We ran PBEsol on rescaled r²SCAN geometries on a freestanding 1.24 nm thick membrane with (010) surface orientation, made of titanium disilicide (TiSi2) (space group Fddd, #70) (a the smallest lattice constant and c the largest, thickness 18 atomic layers, Si outermost on each face with the cut 0.72 Å above the next Ti layer, ordered one-sided adsorption of 4.9 H atoms per square nanometer on top) (remark: this method missed its lab check on elements' work functions) and found that its (Φ_top + Φ_bottom)/2 is 4.51 eV.